Computed values

According to r2SCAN+rVV10, ZnEt2 adsorbed on Ge(111), with one H on each top Ge atom (associative (non-dissociative) adsorption at 0.80 nm⁻²) has a closest nonbonded contact between adsorbate Zn and surface H of 2.24 angstrom.
According to transition-state theory on rev-vdW-DF2//r2SCAN+rVV10, the etch step (*Si)3Si(OH) + HF(g) + H2O(g) → (*Si)2SiF(OH) + *SiH + H2O(g) (HF breaking the Si-Si back bond, with H2O as the proton's relay) on OH-terminated Si(111) (one OH per top-layer Si) (1.15 nm² surface cell) (remark: r2SCAN+rVV10 missed its lab check on barriers; a higher saddle may lie on the way) has a log10(k/s⁻¹) for barrier crossing from the adsorbed state at 25 °C of -18.2, a log10(k/s⁻¹) for barrier crossing from the adsorbed state at 250 °C of -4.9 and a log10(k/s⁻¹) for barrier crossing from the adsorbed state at 600 °C of 2.3.
At the r2SCAN+rVV10 on rescaled r2SCAN geometries level, carbon at an interstitial site in tetragonal TiAlN2 (I4_1/amd, No. 141) (most stable configuration, C chemical potential from CH4 (reactant) and H2 (product)) (remark: not checked against measurements) shows an E_sol (no ZPE) of 5.99 eV and an impurity solution energy after r2SCAN zero-point correction of 5.48 eV.
According to r2SCAN on HSE06 geometries, Ga on Si's site next to Ga on Si's site in zinc-blende SiGe (F-43m) (an ordered alloy, charge -1, spin 1/2, about C2v symmetry, nucleus: Si with 4 Ge at 2.37 to 2.41 Å, 2.37 Å from the atom with the most spin, mean of 2 alike) (remark: the cell is far too small for this state; the isotropic part lacks core polarization) has a ²⁹Si isotropic hf coupling (Axx + Ayy + Azz)/3 of 2.93 MHz and an anisotropic ²⁹Si hyperfine constant b (A∥ = a + 2b) of -0.96 MHz.
According to r2SCAN meta-GGA, Li_i at the 90° Ga-core Shockley partial in cubic GaP (F-43m, No. 216) (Burgers vector 1/6⟨112⟩, line along ⟨110⟩, glide plane (111), core structure: glide set, with the double-period reconstruction, one defect per 15.4 Å of line) has a shortest interatomic distance from Li in the bulk crystal (charge state +1) of 2.39 angstrom and a Löwdin atomic charge on Li in the bulk (q = +1) of 0.77 e.
According to r2SCAN+rVV10, a surface Al atom (bonded to 3 N, and to N of the adsorbate; 1.6 Å below the adsorbate-free surface's top heavy atom; one of 2 alike) beside intact adsorbed Hf(NMe2)4 on AlN(0001) with 3/4 ML of F (1 ML = one per top-layer Al atom) (1.00 nm⁻² coverage) (remark: the slab has an unscreened polarization field; partly dissociated, with a bond stretched by over 18%; a bond of the surface opens) has a smallest bond length d(Al–N) of 1.92 angstrom, a longest Al–N bond of 1.93 angstrom and an Al(surface)-N(adsorbate) bond distance of 2.00 angstrom.
According to TASK, N on Si's site near the interface of SiO2 on Si0.75Ge0.25(001) strained to Si (within Si0.75Ge0.25, 3.8 Å from interface no. 1) (remark: one site in one model; shallow levels aren't counted) has an equilibrium trap charge state with the Fermi level at Ev of Si0.75Ge0.25 of 0.00 e and a lowest-energy charge state with the Fermi level at the Si0.75Ge0.25 CBM of -1 e.
At the r2SCAN ΔSCF on r2SCAN+rVV10 geometries level, an N atom (in C6H8N, which has no bond to the surface; bonded to 3 H and C; donating 3 H bonds to O) of reacted aniline (turned into C6H8N (with H from the slab, with no bond to the surface)) on GaN(0001) with 75% OH and 25% H2O on the top-layer Ga sites (0.95 nm⁻² coverage) (remark: not checked against measurements; the slab has an unscreened polarization field; the surface is metastable, as it has a lower form; other products may be lower) shows a N 1s binding energy shift relative to N bonded to 2 H and C in gas-phase aniline of 0.22 eV, an initial-state part of the N 1s shift (relative to N bonded to 2 H and C in gaseous aniline) of 1.54 eV and a final-state (screening) part of the N 1s shift (relative to N bonded to 2 H and C in gaseous aniline) of -1.32 eV.
At the CCSD(T)//ωB97X-D3(BJ) level, the gas-phase dissociative ionization e⁻ + SbH2(OtBu) → SbH2⁺ + OtBu + 2 e⁻ (remark: not checked against measurements) shows a 0 K thermochemical threshold energy of 11.42 eV.
According to DLPNO-CCSD(T)/CBS//B3LYP-D4 plus ωB97M-V/SMD solvation with no outer waters and a literature proton hydration energy, [As(C2O4)(OH)](aq) + H2O ⇌ [As(C2O4)(OH)2]⁻(aq) + H⁺(aq) (ligand, in any protonation state: oxalate) (remark: the same calculation in ωB97M-V/SMD missed its lab check; the method's mean absolute error on like measurements is 4.4 log units) has a dissociation constant (pKa, 25 °C) of 5.4.
At the PBEsol ΔSCF on r2SCAN+rVV10 geometries level, a surface Ta atom (bonded to 10 Ta, and to Cl and Hf of the adsorbate; level with the adsorbate-free surface's top heavy atom; one of 2 alike) beside the adsorbed product of the step HfCl4 → HfCl3* + Cl* on bare Ta(110) surface (0.81 nm⁻² coverage) (remark: its lab check passed, but had no case like this; the product may have lower forms) shows a binding energy of the Ta 4f7/2 photoemission line (zero at the Fermi level, calibrated using one measured line) of 21.75 eV and a Ta 4f7/2 relative binding energy (substrate line set to zero) of 0.19 eV.
At the ωB97M-V/SMD//B3LYP-D4 level, the aqueous-phase attack of the HF2⁻ ion that cleaves the Si–N bond of Si(NH2)3-NH2 (a cluster representing silicon nitride) (no added explicit water, 1 mol L⁻¹ etchant, associative reaction path) (remark: this method missed its lab check; with so few waters the separated reactants lie too high, so the etchant seems too reactive) shows a Gibbs free energy of the reactant complex relative to the separated reactants at 25 °C of 19.9 kJ mol⁻¹, a ΔG‡(TS1) vs. separated reactants (Si–F formation, 25 °C) of 67.2 kJ mol⁻¹, a free-energy difference at 25 °C (first intermediate, an adduct, minus separated reactants) of 2.0 kJ mol⁻¹, a ΔG(IM2) relative to isolated reactants (adduct, T = 25 °C) of 2.6 kJ mol⁻¹, a relative free energy of TS2 at 25 °C (Si-N cleavage, separated reactants taken as zero) of 24.2 kJ mol⁻¹ and a G_rel of the product complex (25 °C, reference: infinitely separated reactants) of -42.6 kJ mol⁻¹.
According to HSE06 on r2SCAN+rVV10 geometries, a freestanding (-101)-oriented monoclinic Hf0.5Zr0.5O2 (P21/c) thin film with a thickness of 8 cation layers (1 NH3 adsorbed on each side of the slab per 35 Å² cell, alternating Hf and Zr cation planes) (remark: not checked against measurements; sensitive to the arrangement of H) has a magnitude of the vacuum-level offset between the two faces of 0.00 eV and a ΔIP vs. bare film (bulk VBM reference, mean of both surfaces) of -1.08 eV.
At the r2SCAN meta-GGA level, oxygen vacancy near the SiO2/GaN(1-100) interface (layer: amorphous SiO2, distance from interface 1: 5.4 Å, bonded atoms: 2 Si) (remark: one site in one model; the same calculation in HSE06 missed its lab check) shows a +2/0 CTL relative to the GaN VBM of 0.30 eV.
At the ωB97M-V//r2SCAN+rVV10 level, PH3 adsorbed on α-quartz SiO2(0001) with 9.7 F per nm² (coverage 0.70 per nm², intact) (remark: not checked against measurements) shows an adsorption energy, defined as E(adsorbate/surface) − E(surface) − E(free adsorbate) of -0.21 eV.
According to DD-PBE0 on HSE06 geometries, gallium-site tin neighboring gallium-site zinc in monoclinic Ga2O3 (charge +1, spin 1/2, on the Ga site with 4 O at a mean 1.84 Å and the Ga site with 6 O at a mean 2.00 Å, about Cs symmetry, nucleus: O with 2 Ga at 1.80 to 1.88 Å and 1 Zn at 1.87 Å, 2.99 Å from the atom with the most spin, mean of 2 alike) has a ¹⁷O isotropic hyperfine coupling constant of -2.30 MHz, an axial component of the ¹⁷O hyperfine tensor, (A∥ − A_iso)/2 of -3.44 MHz, a CQ(¹⁷O) of 6.19 MHz and a N↑ − N↓ in the atom's Voronoi cell of 0.017 electrons.
According to ωB97M-V/C-PCM//B3LYP-D4 with no outer waters, the aqueous equilibrium [Cu(H2O)4]⁺ + C6H8N3O2⁻ ⇌ [Cu(C6H8N3O2)(H2O)] + 3 H2O (ligand, in any protonation state: L-histidinate) (remark: the same calculation in ωB97M-V/SMD missed its lab check) has a log K for binding at 25 °C of 14.9.
At the HSE06 on r2SCAN geometries level, an O atom (bonded to 3 Ga; 3.53 Å from the defect) at an O vacancy with one H 4.0 Å away (charge +1; as H on metal; the missing O was bonded to 3 Ga; the metals nearest to the vacant site are Ga at 1.7 Å, Ga at 2.1 Å, Ga at 2.4 Å, Ga at 3.0 Å and Ga at 3.4 Å) in amorphous gallium-zinc oxide (5:1 Ga:Zn) (remark: such values missed their lab check; a learned potential made the glass; includes a lasting rearrangement of the glass) shows a ¹⁷O NMR quadrupolar coupling parameter C_Q of 6.08 MHz.
According to ωB97X-D3(BJ), the reactant complex of the gas-phase reaction Hf(N(CH3)2)3Cp + cyclo[NHSiH2NHSiH2] → Hf(NHSiH2NHSiH2(cyclo[CHCHCHCHCH]))(N(CH3)2)3 (singlet; second reactant: a molecular model of a silazane ring of two Si; surface modeled: silicon nitride) (remark: a structure keeps a stray imaginary mode) has a S − S(separated reactants) at 298 K and 1 bar of -224.5 J/(mol K).
At the harmonic transition-state theory on rev-vdW-DF2 level, the splitting of surface-bound CH3CH2I into surface-bound CH2CH2I and H on the rhodium (111) surface already carrying 1.9 cyclopentadienyl ligands per square nanometer (surface cell area 1.57 nm²) (remark: this method missed its lab check on clean surfaces' barriers; any barrier to entering the layer is left out; only an estimate, as no saddle converged; further bonds break past the saddle) shows a log10 of the reactive sticking coefficient at 300 °C, neglecting site blocking by the layer of -0.2.
According to DD-PBE0 on HSE06 geometries, titanium-site aluminum neighboring oxygen-site fluorine in tetragonal SrTiO3 (I4/mcm, No. 140) (charge +1, spin 1/2, on the O site with 4 Sr and 2 Ti at a mean 2.49 Å, about C1 symmetry, nucleus: Sr with 11 O at 2.68 to 2.82 Å and 1 F at 2.94 Å, 2.72 Å from the atom with the most spin) (remark: some of the distortion may be the host's own; the isotropic part lacks core polarization) has an isotropic ⁸⁷Sr hyperfine coupling constant of 4.87 MHz and a ⁸⁷Sr anisotropic hyperfine coupling b (A∥ = a + 2b) of 0.32 MHz.
At the r2SCAN+rVV10 level, an O atom (bonded to C, and to Mo of the surface) of intact adsorbed Cr(CO)6 on bare Mo(110) surface (0.89 nm⁻² coverage) shows an interatomic distance between bonded O and C atoms of 1.28 angstrom, an oxygen–molybdenum bond distance to the surface of 2.12 angstrom and a height z (z = 0 at the top heavy atom of the adsorbate-free surface) of 2.2 angstrom.
At the r2SCAN on HSE06 geometries level, germanium-site aluminum neighboring germanium-site phosphorus in alpha-quartz GeO2 (P3_121, No. 152) (defect charge +1, electron spin 1/2, point symmetry ~C1) (remark: HSE06, which gave the structure, may spread the hole too far) shows an integrated spin density summed over all Al sites of -0.01 electrons, an integrated spin density summed over all Ge sites of -0.02 electrons, an integrated spin density summed over all O sites of 1.03 electrons and an integrated spin density summed over all P sites of 0.00 electrons.
At the RPBE//r2SCAN+rVV10 level, initially bare m-HfO2(-111) at an oxygen replacement density of 6.9 nm⁻², with 2 Br taking the place of each O (1.31 nm² surface cell) (remark: a rebuilt layer, which a real surface needn't reach) shows a vacuum-level shift ΔE_vac from the unmodified surface, with the slab-interior potential as reference of 2.01 eV.
According to harmonic transition-state theory on RPBE//rev-vdW-DF2, the elementary step Co(CO)3(NO)* → Co(CO)3* + NO* on CoSi(100) (Co/Si termination) precovered with 3.4 CO per nm² (surface cell area 1.17 nm²) (remark: the barrier may be too high, as the path starts above the reactants' lowest state; may be too fast, as any rise to the separated fragments isn't counted) has a log10 of the reactive sticking coefficient at 300 °C, neglecting site blocking by the layer of -9.2.
At the RPBE on rescaled r2SCAN geometries level, an extra C atom in amorphous WN (mean over cells, without zero-point energy) (remark: not checked against measurements; a lower path may have been missed; a cell of the glass isn't fully settled; the settled glass's own saddles weren't calculated, which makes the barrier unsure; an unconverged hop may be higher; for H in metallic glasses such barriers are mostly above the measured ones; a learned potential made the glass) shows a Q_perm per atom, from diamond of 3.21 eV.
At the HSE06 hybrid DFT level, silicon-site aluminum neighboring the nitrogen vacancy in sinoite (Si2N2O) (lowest-energy configuration for each charge state) (remark: the pair may not be bound; not checked against measurements) shows a formation enthalpy change ΔHf of the defect (q = -2, EF = E_VBM) at -1.5% hydrostatic volumetric strain of 141 meV, a formation enthalpy change ΔHf of the defect (q = -2, EF = E_VBM) at +1.5% hydrostatic volumetric strain of -141 meV, an E_form(ε_biax = -2%) − E_form(ε_biax = 0), (001) plane, q = -2, EF = EV of 597 meV, an E_form(ε_biax = +2%) − E_form(ε_biax = 0), (001) plane, q = -2, EF = EV of -625 meV, a strain-induced shift in formation energy for charge state q = -2 with EF at the valence band maximum, uniaxial stress along [100], ε = -1% of 109 meV and a strain-induced shift in formation energy for charge state q = -2 with EF at the valence band maximum, uniaxial stress along [100], ε = +1% of -128 meV.
According to HSE06 hybrid DFT, aluminum-site tin in α-Al2O3 (R-3c, No. 167) (spin-polarized, total moment 0 μB at charge state +1 and 1 μB at charge state 0) (remark: one charge is never the lowest (negative U)) has a generalized coordinate change ΔQ, charge states +1/0 of 2.53 amu^½ Å and a ΔR_max between charge states +1 and 0 of 0.19 angstrom.
According to HSE06-D3(BJ)//r2SCAN+rVV10, the etch step (*N)2(*NH)Si(NH2) + HCl(g) → (*N)(*NH)SiCl(NH2) + *NH (HCl breaking the Si-N back bond (to *N)) on a-Si3N4 with 4.3 NH2/nm² and 4.3 NH/nm² (Si site with initial Si-N bond lengths of 1.71, 1.71, 1.81 and 1.85 Å, cleavage of the 1.85 Å bond, 1.16 nm² surface cell) (remark: not checked against measurements; its edge-sharing tetrahedra may be unusually reactive; one patch of a glass that a learned potential made; one site of one small amorphous model; the surface is metastable, as it has a lower form) has a ΔE (separated reactants → product) of -1.81 eV.
According to LC-ωPBE-D3(BJ)/SMD//B3LYP-D4, the aqueous cleavage of the Sn-O bond of Sn(CH3)2(OH)-OSn(OH)2CH3 (a cluster model of a tin-oxo resist) by H2O2 (keeping its O-O bond) (3 further explicit waters, etchant at 1 mol/L, a path on which the metal first binds the new group) (remark: this method missed its lab check; includes the metal's uptake of water; the metal may hold too few waters; forms with a further bridge, which can be much lower, were left out) has a Gibbs free energy of the reactant complex relative to the separated reactants at 25 °C of -3.0 kJ mol⁻¹, a G_rel of the Sn–O bond-forming, H-transfer transition state TS1 (25 °C, zero at separated reactants) of 16.9 kJ mol⁻¹, a ΔG of the intermediate vs. separated reactants (bond intact, new ligand other than H2O on the metal, 25 °C) of -5.2 kJ mol⁻¹ and a G_rel of the product complex (25 °C, reference: infinitely separated reactants) of 5.8 kJ mol⁻¹.
According to LDA on r2SCAN+rVV10 geometries, an unsupported (111) nanosheet comprising 6 cationic layers of orthorhombic Pca21-HfO2 (polar axis c, with 1 × (OH⁻ added on the positive face and H⁺ added on the negative face), doped with 1 Si for Hf per 45 Å² cell, dopants in the outermost cation layer at the polarization's negative face) (remark: not checked against measurements; includes a lasting rearrangement of the host; sensitive to the arrangement of H) has a vacuum-level step change ΔΔE_vac (doped minus undoped, positive minus negative side of the polarisation) of -0.88 eV.
According to ωB97M-V/SMD//B3LYP-D4 with no outer waters, the dication [CeF2(H2O)7]²⁺ in water (tricapped trigonal prismatic, singlet) has an intrinsic atomic orbital partial charge on cerium of 1.45 e, a mean IAO charge of the coordinated fluorine atoms of -0.40 e, an average intrinsic atomic orbital (IAO) charge per coordinated water molecule of 0.19 e and a most positive H atomic charge (IAO) of 0.433 e.